When a Ge atom occupying an Al lattice site in Ag2AlTeSe4 (P1, #1) (1/4 substitution) is calculated with PBEsol, the D(E) averaged from about 0.4 eV below to about 0.4 eV above EF is 0.348 states/eV per atom.